Calculated properties

compound & symmetry & case & theory & remark & result \\
\hline
the gas-phase dissociative electron attachment e⁻ + CrO2(OEt)2 → CrO(OEt)2⁻ + O & - & - & ωB97M-V//ωB97X-D3(BJ) & not checked against measurements; the double hybrid and the other functionals disagree & thermochemical threshold at 0 K 2.27 eV \\
β-Si3N4(0001) with 6.0 NH2/nm² and 6.0 NH/nm² & - & band of the antisymmetric Si-N stretch of N bonded to Hf and two Si (one mode per cell) at the reacting site before the step N-H* + N-HfCl3* → (N)2HfCl2* + HCl (earlier: HfCl4 binds at N-H and loses Cl as HCl), 1.5 nm² cell & r²SCAN+rVV10 & not checked against measurements & I_IR per cell (E ⊥ surface) 60 km/mol \\
zinc-blende AlAs & F-43m & Hf migration by the vacancy mechanism, path: the lowest for long-range travel, on Al's site, paired with a vacancy of Al, charge -2 & DFT-r2SCAN & not checked against measurements & migration barrier at a hydrostatic volumetric strain of -1.5% 1.866 eV; migration barrier at a hydrostatic volumetric strain of +1.5% 1.801 eV; lowest migration barrier over all orientations under -2% biaxial strain in the (001) plane 1.841 eV; diffusion barrier for the most favourable orientation under uniaxial [110] loading, strain -1% 1.830 eV; diffusion barrier for the most favourable orientation under uniaxial [110] loading, strain +1% 1.807 eV \\
Hf & P63/mmc & migration of the Li interstitial & DFT-r2SCAN & this method missed its lab check & highest saddle-point energy relative to the substitutional solute 2.23 eV \\
AlH(CH3)2* → AlH(CH3)* + CH3* on the Al/Ir-terminated IrAl(110) surface with 3.9 preadsorbed Al atoms/nm² & - & 1.02 nm² cell & rev-vdW-DF2 & this method missed its lab check on clean surfaces' barriers; the clean surface was searched harder than the layer; the saddle is mainly another motion than the bond's breaking & coverage-induced shift of the transition-state energy from its clean-surface value, both relative to the gas phase 1.37 eV \\
thulium-doped Hf0.5Zr0.5O2 in the polar Pca2_1 phase, Tm on 6.25% of cation sites with compensating V_O on 1.56% of O sites & - & stress-free, one quasi-random Hf15Zr15Tm2O63 cell, uniform polarization reversal with oxygen crossing the cation planes, through Pbcm & HSE06 on r²SCAN+rVV10 geometries & 4f levels left out & computed E_g (at the transition state) 4.80 eV \\
clean niobium (110) surface & - & ordered monolayer of the phosphonic acid C6H7O3P (R-PO(OH)2 → RPO3H* + ½ H2, R = phenyl), 5.21 molecules per nm², 2 per cell & rev-vdW-DF2 & this kind of calculation missed its lab check; such changes were mostly too negative; a packing that reacted further is lower, so the layer may not last & work function shift relative to the uncoated surface -2.65 eV \\
4H-SiC & P63mc & B on Si's site next to Mg on Si's site, on the quasi-cubic site of Si and the quasi-cubic site of Si, net spin 2 μB at charge -1 and 1 μB at charge -2 & DFT-HSE06 & the spin is unsure; such barriers missed their lab check, and real ones can be far lower & activation barrier for capture of an electron at charge -1, Marcus model 2.26 eV; ΔE_b for h⁺ capture (Marcus), initial charge state -2 0.38 eV \\
bare Ta(110) & - & ordered monolayer of the carboxylic acid C13H10O2 (R-COOH → RCOO* + ½ H2, R = biphenyl-4-yl), 5.21 molecules per nm², 2 per cell & optB88-vdW on rev-vdW-DF2 geometries & not checked against measurements; noisy by about 0.05 eV & work function of the bare surface 4.99 eV \\
BaTiO3-based perovskite alloy with 2 La on the Ba sublattice and 2 Ga on the Ti sublattice per 8 formula units & - & one quasi-random cell, stress-free, space group Cm & DD-PBE0 on r²SCAN+rVV10 geometries & not checked against measurements & computed E_g 3.61 eV \\
gaseous IrH(CO)4 & - & name: tetracarbonylhydridoiridium & G0W0@ωB97X-D3(BJ)//ωB97X-D3(BJ) & not checked against measurements & vertical ionization energy from occupied level 7 (counted from the HOMO, degenerate levels as one) 16.8 eV; vertical ionization energy from occupied level 8 (counted from the HOMO, degenerate levels as one) 17.4 eV; vertical ionization energy from occupied level 9 (counted from the HOMO, degenerate levels as one) 19.3 eV; vertical ionization energy from occupied level 10 (counted from the HOMO, degenerate levels as one) 20.0 eV; vertical ionization energy from occupied level 11 (counted from the HOMO, degenerate levels as one) 35.3 eV \\
one F atom on free-standing monolayer 1H-WS2 with two S vacancies, one in each face and as close as they can be & - & - & r²SCAN+rVV10 & r2SCAN+rVV10 missed the one such barrier measured; bonds of the sheet break open; only between two bound sites, not for getting free & sheet-crossing barrier E_b referenced to the landing site 3.03 eV \\
In-Zn-O in the amorphous phase (In:Zn at. ratio 1:5) & - & In atom (bonded to 5 O at 2.08 to 2.18 Å), defect-free, quenched sample 6 & LAK on r²SCAN geometries & such values missed their lab check, which had only other elements; a learned potential made the glass & C_Q (e²qQ/h) of ¹¹⁵In 128 MHz \\
a shorted capacitor of polar (Pca21) Hf0.5Zr0.5O2 (111) between Ru(0001) electrodes & - & 6 cation planes thick, ordered alloy, hcp Ru strained to fit the film, abrupt single-domain model, polarization counted from cubic fluorite, with Sn in place of all the outermost cations at its top interface, polarized away from the top interface & LDA on r²SCAN+rVV10 geometries & not checked against measurements; the film became distorted at an interface & Δ(E_CBM − E_F) at the top interface relative to the stoichiometric termination 0.65 eV \\
monoclinic HfO2 & P21/c & W at the Hf position paired with Zr at the Hf position, charge +2, atom: O with 1 W at 1.87 Å, 1 Hf at 2.20 Å and 1 Zr at 2.28 Å, 1.9 Å from the defect & HSE06 ΔSCF on r²SCAN geometries & such values missed their lab check & O 1s BE shift referenced to the same crystallographic site in the pristine host 1.42 eV; O 1s core-level binding energy shift relative to the average over O sites in the perfect crystal 1.16 eV \\
bare Mo(110) surface & - & Si atom (in C8H21N2Si; bonded to H and 2 N, and to 4 Mo of the surface) of reacted SiH2(NHtBu)2 (split into C8H21N2Si (on Mo) and H (on Mo)), coverage 0.65 per nm² & PBEsol ΔSCF on r²SCAN+rVV10 geometries & its lab check passed, but had no case like this; other products may be lower & binding energy of the Si 2p3/2 photoemission line (zero at the Fermi level, calibrated using one measured line) 100.24 eV \\